First-principles data

CeS4Cl4 [#2] | r2SCAN+rVV10 | site-resolved magnetic moment (Ce): 0.49 Bohr magnetons
Mn2MgNa2O6 [#148] | r2SCAN+U | site-resolved magnetic moment (Mn): 2.67 Bohr magnetons